vapor-phase ligand metathesis of Si(CH3)4 with SiH2Cl2 giving SiCl(CH3)3 and SiH2ClCH3 by ωB97X-D3(BJ) → new Si–Cl bond length in the first product 2.08 Å, Mayer bond order of the new Si-Cl bond in the first product 1.09, partial atomic charge (Hirshfeld) on Si in product 1 0.39 e, length of the newly formed Si–C bond in the second product 1.86 Å, MBO of the newly formed Si–C bond in product 2 1.13, Hirshfeld charge of the silicon atom in the second product 0.35 e
vapor-phase oxidative addition (OA) step RhCl(CO) + SiH2Cl2 → Rh(SiH2Cl)Cl2(CO) by ωB97X-D3(BJ) → Si···Cl distance for the cleaved bond in the product 3.24 Å, Si–Cl Mayer bond order in the product (broken bond) 0.00, Rh–Si internuclear separation for the product's new bond 2.25 Å, Mayer bond order of the product's new rhodium–silicon bond 0.96, Rh–Cl internuclear separation for the product's new bond 2.27 Å, Mayer bond order of the product's new rhodium–chlorine bond 0.99
gas-phase reaction SiCl(CH3)3 + cyclo[OSiH2OSiH2OSiH2OSiH2] → Si(CH3)3(OSiH2OSiH2OSiH2OSiH2Cl), second reactant: a molecular model of a siloxane ring of four Si; surface modeled: silica by ωB97X-D3(BJ) → Si···Cl distance for the cleaved bond in the product 5.09 Å, Si–Cl Mayer bond order in the product (broken bond) 0.00, Si–O internuclear separation for the product's new bond 1.67 Å, Mayer bond order of the product's new silicon–oxygen bond 1.01, Si–Cl internuclear separation for the product's new bond 2.06 Å, Mayer bond order of the product's new silicon–chlorine bond 1.11
the reactant complex of the gas-phase reaction SiCl3(CH2CH2CH3) + HOSiH2OSiH2OH → SiCl2(CH2CH2CH3)(OSiH2OSiH2OH) + HCl, singlet; path: proton relay through the neighboring OH; second reactant: a molecular model of a pair of neighbouring silanols; surface modeled: silica by ωB97X-D3(BJ) → Si-Cl internuclear distance for the bond broken in going from reactants to products 2.05 Å, Mayer bond order of the reaction's scissile Si–Cl bond 1.15, H-O distance (shorter bond that the reaction breaks) 0.96 Å, H-O Mayer bond order (shorter bond that the reaction breaks) 0.91, H-O distance (longer bond that the reaction breaks) 0.97 Å, H-O Mayer bond order (longer bond that the reaction breaks) 0.92
transition structure for formation of VH(O)Cl2 and SiH3SiH2Cl via gas-phase ligand exchange of VOCl3 with Si2H6, on the S = 0 spin surface by ωB97X-D3(BJ) → r(Si–Cl) for the bond being formed 2.37 Å, Si–Cl Mayer bond order (forming bond) 0.58
the transition state of the gas-phase reaction SiCl(CH3)3 + Si(OOH)(OSiH3)3 → Si(CH3)3(OOSi(OSiH3)3) + HCl, singlet path; second reactant: a molecular model of a hydroperoxide; surface modeled: silica by ωB97X-D3(BJ) → interatomic distance R(Si-Cl) of the cleaving bond 2.44 Å, MBO of the breaking Si–Cl bond 0.64, interatomic distance R(H-O) of the cleaving bond 1.00 Å, MBO of the breaking H–O bond 0.82, r(Si–O) for the bond being formed 2.06 Å, Si–O Mayer bond order (forming bond) 0.44
transition state for the gas-phase silylation reaction MoOCl3 + Si2H6 → MoO(SiH3)Cl2 + SiH3Cl, on the doublet potential energy surface by ωB97X-D3(BJ) → r(Si–Cl) for the bond being formed 2.46 Å, Si–Cl Mayer bond order (forming bond) 0.47
the first transition state in the aqueous cleavage of the Si-Cl bond of Si(OSiH3)2(OH)-Cl (a cluster model of SiO2 with leftover Cl) by acid hydrolysis with H3O⁺, 3 further explicit waters, etchant at 1 mol/L, associative path; at this point: Si-O forms by B3LYP-D4/C-PCM → interatomic distance r(Si-Cl) for the bond to the departing group 2.158 Å, imaginary-mode frequency νi (magnitude) 133 cm^-1, bond-forming Si–O distance 2.261 Å, attack angle relative to the bond to the leaving group 178 deg
gas-phase oxidative addition CoCp(CO) + SiH2Cl2 → Co(SiH2Cl)CpCl(CO) by ωB97X-D3(BJ) → Si···Cl distance for the cleaved bond in the product 2.65 Å, Si–Cl Mayer bond order in the product (broken bond) 0.23, Co–Si internuclear separation for the product's new bond 2.22 Å, Mayer bond order of the product's new cobalt–silicon bond 0.74, Co–Cl internuclear separation for the product's new bond 2.20 Å, Mayer bond order of the product's new cobalt–chlorine bond 0.83
the product complex of the gas-phase reaction HCl + Si(OCH3)(OSiH3)3 → CH3OH + SiCl(OSiH3)3, singlet; second reactant: a molecular model of a methoxy group; surface modeled: silica by ωB97X-D3(BJ) → Si–Cl separation for the bond created by the reaction 2.06 Å, Mayer bond order for the silicon–chlorine bond established in the course of the reaction 1.09
vapor-phase ligand metathesis of SiBr4 with AlCl3 giving SiBr3Cl and AlBrCl2 by ωB97X-D3(BJ) → new Si–Cl bond length in the first product 2.02 Å, Mayer bond order of the new Si-Cl bond in the first product 1.26, partial atomic charge (Hirshfeld) on Si in product 1 0.28 e, length of the newly formed Al–Br bond in the second product 2.22 Å, MBO of the newly formed Al–Br bond in product 2 1.27, Hirshfeld charge of the aluminum atom in the second product 0.51 e
the transition state of the gas-phase ligand exchange HfCl4 + SiH2I2 → HfCl3I + SiH2ClI, singlet path by ωB97X-D3(BJ) → r(Si–Cl) for the bond being formed 2.31 Å, Si–Cl Mayer bond order (forming bond) 0.68
transition state for the gas-phase silylation reaction CrO2Cl2 + Si2H6 → CrO2(SiH3)Cl + SiH3Cl, on the S = 0 spin surface by ωB97X-D3(BJ) → r(Si–Cl) for the bond being formed 2.48 Å, Si–Cl Mayer bond order (forming bond) 0.42
silylation intermediate (RhCl(CO)2 + Si2H6 → Rh(SiH3)(CO)2 + SiH3Cl, gas phase), singlet, whose only reacting bonds are the old Rh-Cl and the new Rh-Si, off the path by ωB97X-D3(BJ) → Si–Cl separation for the bond created by the reaction 4.42 Å, Mayer bond order for the silicon–chlorine bond established in the course of the reaction 0.04
the gas-phase reaction SiCl3(CH2CH2CH3) + cyclo[OSiH2OSiH2OSiH2OSiH2] → SiCl2(CH2CH2CH3)(OSiH2OSiH2OSiH2OSiH2Cl), second reactant: a molecular model of a siloxane ring of four Si; surface modeled: silica by ωB97X-D3(BJ) → d(Si-Cl) for the reacting bond of reactant 1 2.04 Å, first-reactant Mayer bond order for the Si–Cl bond that undergoes reaction 1.20, Hirshfeld atomic charge on silicon in reactant 1 0.36 e, r(Si-O) for the reacting bond of reactant 2 1.63 Å, MBO(Si–O) for the reacting bond in the second reactant 1.12, Si Hirshfeld charge (reaction site, second reactant) 0.5 e
transition state of the gas-phase ligand exchange HfCl4 + SiH3N(CH3)2 → Hf(N(CH3)2)Cl3 + SiH3Cl, on the S = 0 spin surface by ωB97X-D3(BJ) → r(Si–Cl) for the bond being formed 2.15 Å, Si–Cl Mayer bond order (forming bond) 0.86
SiCl4 + N2H4 → SiCl3NHNH2 + HCl (gas-phase protonolysis) by ωB97X-D3(BJ) → d(Si-Cl) for the reacting bond of reactant 1 2.02 Å, first-reactant Mayer bond order for the Si–Cl bond that undergoes reaction 1.25, Hirshfeld atomic charge on silicon in reactant 1 0.34 e, r(H-N) for the reacting bond of reactant 2 1.02 Å, MBO(H–N) for the reacting bond in the second reactant 0.99
gaseous SiCl(NMe2)3 by PBE0-D3(BJ) → Si-Cl internuclear separation (center-ligand) 2.093 Å, Si-N internuclear separation (center-ligand) 1.700 Å, intrinsic atomic orbital charge on the central Si 1.41 e, Bader charge of the central Si atom 3.11 e
gas-phase reaction MoOCl4 + SiH(OSiH3)3 → MoH(O)Cl3 + SiCl(OSiH3)3, second reactant: a molecular model of a hydride; surface modeled: silica by ωB97X-D3(BJ) → length of the newly formed Si–Cl bond in the second product 2.06 Å, MBO of the newly formed Si–Cl bond in product 2 1.12, q(Si) (Hirshfeld, reaction site, second product) 0.57 e
second transition state in the aqueous cleavage of the Si-Cl bond of Si(OSiH3)2(OH)-Cl (a cluster model of SiO2 with leftover Cl) by acid hydrolysis with H3O⁺, 3 further explicit waters, etchant at 1 mol/L, associative path; at this point: Si-Cl breaks and H transfer by B3LYP-D4/C-PCM → interatomic distance r(Si-Cl) for the bond to the departing group 2.609 Å, imaginary-mode frequency νi (magnitude) 124 cm^-1
addition MoO2Cl2(g) + SiH2Cl2(g) → MoO(SiH2ClO)Cl3(g) by ωB97X-D3(BJ) → Si···Cl distance for the cleaved bond in the product 3.49 Å, Si–Cl Mayer bond order in the product (broken bond) 0.00, Mo–Cl internuclear separation for the product's new bond 2.30 Å, Mayer bond order of the product's new molybdenum–chlorine bond 1.04, Si–O internuclear separation for the product's new bond 1.66 Å, Mayer bond order of the product's new silicon–oxygen bond 1.02
gaseous SiCl2BrI⁻, doublet, anion of: bromodichloroiodosilane by ωB97X-D3(BJ) → Si–Cl distance (center to ligand) 2.103 Å, Si–Br interatomic distance 2.387 Å, Si–I interatomic distance 2.698 Å, Br–Si–Cl valence angle 99 deg, Br–Si–I valence angle 150 deg, Cl-Si-Cl bond angle 103 deg
gaseous SiCl3I by PBE0-D3(BJ) → d(Si-Cl) 2.03 Å, d(Si-I) 2.41 Å
transition structure for formation of SiHCl2CH2CH3 and Al(C2H5)2Cl via gas-phase ligand exchange of SiHCl3 with Al(C2H5)3, on the S = 0 spin surface by ωB97X-D3(BJ) → interatomic distance R(Si-Cl) of the cleaving bond 2.26 Å, MBO of the breaking Si–Cl bond 0.72, interatomic distance R(Al-C) of the cleaving bond 2.20 Å, MBO of the breaking Al–C bond 0.41, r(Si–C) for the bond being formed 2.09 Å, Si–C Mayer bond order (forming bond) 0.72
abstraction reaction BCl3 + SiH3 → BCl2 + SiH3Cl in the gas phase by ωB97X-D3(BJ) → length of the newly formed Si–Cl bond in the second product 2.05 Å, MBO of the newly formed Si–Cl bond in product 2 1.13, Hirshfeld charge of the silicon atom in the second product 0.34 e
product-side complex on the gas-phase ligand-exchange pathway from InCl3 + Si2H6 to InHCl2 + SiH3SiH2Cl, spin multiplicity 1 by ωB97X-D3(BJ) → Si–Cl separation for the bond created by the reaction 2.13 Å, Mayer bond order for the silicon–chlorine bond established in the course of the reaction 0.91
the gas-phase protolysis SiCl(CH3)3 + N2H4 → Si(CH3)3(NHNH2) + HCl by ωB97X-D3(BJ) → d(Si-Cl) for the reacting bond of reactant 1 2.08 Å, first-reactant Mayer bond order for the Si–Cl bond that undergoes reaction 1.09, Hirshfeld atomic charge on silicon in reactant 1 0.39 e, r(H-N) for the reacting bond of reactant 2 1.02 Å, MBO(H–N) for the reacting bond in the second reactant 0.99
second transition state in the aqueous cleavage of the Si-Cl bond of Si(OSiH3)2(OH)-Cl (a cluster model of SiO2 with leftover Cl) by water, 3 further explicit waters, in pure water, associative path; at this point: Si-Cl breaks and 2 H transfers by B3LYP-D4/C-PCM → interatomic distance r(Si-Cl) for the bond to the departing group 2.549 Å, imaginary-mode frequency νi (magnitude) 94 cm^-1
gaseous SiCl(OMe)⁻, doublet, anion of: chloro(methoxo)silicon by ωB97X-D3(BJ) → Si–Cl interatomic distance 2.275 Å, Si–O interatomic distance 1.713 Å, Cl–Si–O valence angle 98 deg
reactant complex (RC) for the ligand-exchange reaction MoCl4 + SiH2Cl2 → MoHCl3 + SiHCl3 in the gas phase, in the S = 1 spin state by ωB97X-D3(BJ) → Si–Cl separation for the bond created by the reaction 3.28 Å, Mayer bond order for the silicon–chlorine bond established in the course of the reaction 0.06
first transition state in the aqueous cleavage of the Si-Cl bond of Si(SiH3)3-Cl (a cluster model of silicon after a halogen's etch) by water (helped by HF), 3 further explicit waters, etchant at 1 mol/L, associative path; at this point: Si-O forms by B3LYP-D4/C-PCM (remark: the vibrations don't confirm a saddle) → interatomic distance r(Si-Cl) for the bond to the departing group 2.229 Å, imaginary-mode frequency νi (magnitude) 24 cm^-1, bond-forming Si–O distance 2.497 Å, attack angle relative to the bond to the leaving group 178 deg
saddle point of the gas-phase SiCl3(CH2CH2CH3) + SiH(OSiH3)3 → SiHCl2(CH2CH2CH3) + SiCl(OSiH3)3 reaction, singlet path; second reactant: a molecular model of a hydride; surface modeled: silica by ωB97X-D3(BJ) → interatomic distance R(Si-Cl) of the cleaving bond 2.53 Å, MBO of the breaking Si–Cl bond 0.46, interatomic distance R(Si-H) of the cleaving bond 1.65 Å, MBO of the breaking Si–H bond 0.40, r(Si–H) for the bond being formed 1.55 Å, Si–H Mayer bond order (forming bond) 0.54